Task: estimate the r2SCAN result for CaZr3ON3 in Pm-3m.
Answer: density 6.24 g/cc, cohesive energy (E_coh) 6.49 eV/atom and Fermi-level density of states 0.254 per eV per atom

Q: What does LDA give for ScZr17Cu6Ga2Si28S3 in Amm2?
A: The density is 5.55 g/cc, the signed distance to the hull of all other phases (positive above) is 18 meV per atom and the Fermi-level density of states is 0.22 per eV per atom.

Q: What does r2SCAN+rVV10 give for Pt7Te13 in P3?
A: The density is 9.65 g/cc, the signed distance to the hull of all other phases (positive above) is 71 meV per atom, the cohesive energy (E_coh) is 4.12 eV/atom and the Fermi-level density of states is 0.40 per eV per atom.

Task: estimate the r2SCAN+rVV10 result for Cu8Ta2WS12 in I-42m.
Answer: density 5.11 g/cc, signed distance to the hull of all other phases (positive above) 55 meV per atom, cohesive energy (E_coh) 4.71 eV/atom and Fermi-level density of states 0.14 per eV per atom

Q: What does r2SCAN+U give for CuMg4O5 in C2/m?
A: The density is 4.28 g/cc and the signed distance to the hull of all other phases (positive above) is 33 meV per atom.

Q: What does r2SCAN give for Ni7PdSi8 in P-1?
A: The density is 6.27 g/cc, the signed distance to the hull of all other phases (positive above) is 21 meV per atom, the cohesive energy (E_coh) is 5.09 eV/atom and the Fermi-level density of states is 0.27 per eV per atom.

Task: estimate the r2SCAN+rVV10 result for Mn4(OH)9F7·H2O in P1.
Answer: density 2.87 g/cc, signed distance to the hull of all other phases (positive above) 50 meV per atom and cohesive energy (E_coh) 4.03 eV/atom

Task: estimate the r2SCAN result for Na3PbNb4O12 in Im-3.
Answer: density 5.72 g/cc, signed distance to the hull of all other phases (positive above) 26 meV per atom, cohesive energy (E_coh) 5.91 eV/atom and Fermi-level density of states 0.16 per eV per atom